DFT results

* Sr2TiSnO6 (#87): r2SCAN meta-GGA (remark: doubtful: the cell and its end members may not have kept one structure) energy of mixing from SrTiO3 and SrSnO3 in the I4/mcm structure 4.498 meV/atom